Within PBEsol on HSE06 geometries, the N–N complex (NO–NO) in cubic magnesium oxide (MgO) [Fm-3m] (charge -1, spin 1/2, about D2h symmetry) is found to have a net spin on all the Mg atoms of 0.07 electrons, a net spin on all the N atoms of 0.83 electrons and a net spin on all the O atoms of 0.10 electrons.